Computed values

PBEsol gives SrMgTi2N4 (P4mm) (remark: doubtful) a conduction-band effective mass of 0.23 m_0.
HLE16 gives Na3 S1 Se3 Ta1 (No. 160) a conduction-band effective mass of 3.59 m_0.
AM05 predicts that ordered MgS₀.₅Se₀.₂₅Te₀.₂₅ (No. 12) (remark: doubtful) has a conduction-band effective mass of 0.29 m_0.
GAM gives ordered BaCaSi₀.₅Ge₀.₅Se₄ (No. 6) (remark: doubtful) a conduction-band effective mass of 0.86 m_0.
AM05 gives Ac1 Cs1 Se1 Te1 (No. 160) a conduction-band effective mass of 0.57 m_0.
HSE06 predicts that Al3 As1 P2 (No. 119) (remark: doubtful) has a conduction-band effective mass of 0.32 m_0.
HSE06 predicts that C3 Hf1 Ti2 (No. 156) has a conduction-band effective mass of 0.45 m_0.
PBEsol gives K1 Li2 Sb1 Se4 (No. 121) a conduction-band effective mass of 0.48 m_0.
LDA gives As1 Ir2 Sb1 Se2 (No. 4) a conduction-band effective mass of 0.36 m_0.
rev-vdW-DF2 gives β-SrCN2 (R-3m) a conduction-band effective mass of 0.59 m_0.
optB88-vdW gives Ba2Bi2O2Se3 (C2/m) (remark: doubtful) a conduction-band effective mass of 0.37 m_0.
PBEsol gives Ba1 N2 Se2 Sr4 (No. 12) a conduction-band effective mass of 0.25 m_0.